Computed values

## MnS2, neutral missing Mn atom in a sheet, 36-atom host supercell
DFT (PBEsol) results
net spin moment of the cell: 29.03 μB
largest spin moment on one atom: 2.756 μB